When rhombohedral Al5Mo (R-3c) (0.2 at.% Mo-rich) is calculated with RPBE + transition-state theory with r2SCAN vibrations (remark: the same calculation in r2SCAN missed its lab check on diffusion in compounds; a lower path may exist), the E_a(Mo, ⊥ c, 300 °C) for net transport, non-tracer is 1.92 eV, the log10 of the mass-transport (not tracer) diffusion coefficient of Mo in cm²/s at 100 °C in the basal plane is -29.8, the log10 of the mass-transport (not tracer) diffusion coefficient of Mo in cm²/s at 300 °C in the basal plane is -20.8 and the log10 of the mass-transport (not tracer) diffusion coefficient of Mo in cm²/s at 400 °C in the basal plane is -18.3.